We ran r2SCAN+rVV10 on a Si atom (in C5H16NSi, which has no bond to the surface; bonded to N and 3 C) of reacted SiMe3(NMe2) (turned into C5H16NSi (with H from the slab, with no bond to the surface)) on α-quartz SiO2(10-10) (vicinal silanol density 7.6 nm⁻²) (adsorption density 0.76 nm⁻²) (remark: other products may be lower) and found that its interatomic distance between bonded Si and N atoms is 1.83 angstrom, its min. Si-C bond distance is 1.85 angstrom, its distance from Si to its farthest bonded C neighbor is 1.86 angstrom and its vertical offset Δz from the highest non-H atom of the pre-adsorption surface is 2.9 angstrom.
We ran r2SCAN+rVV10 on a surface Si atom (bonded to N and 2 Si, and to O of the adsorbate; 1.6 Å below the adsorbate-free surface's top heavy atom) beside reacted CO2 (inserted into a surface Si-Si bond) on silicon (100) surface (2×1) whose dimers each carry one hydrogen atom and one NH2 group, with all the groups on the same side of the row (adsorption density 0.85 nm⁻²) (remark: other products may be lower) and found that its interatomic distance between bonded Si and N atoms is 1.71 angstrom, its d_Si-Si is 2.35 angstrom and its d(Si–O_ads) is 1.69 angstrom.